Task: estimate the DFT (PBEsol) result for orthorhombic PbLa2O5 [Pbam, #55].
Answer: incompressibility 144 GPa

Task: estimate the HSE06 hybrid DFT result for tetragonal PdRh8 [I4/mmm, #139].
Answer: computed E_gap 0.00 eV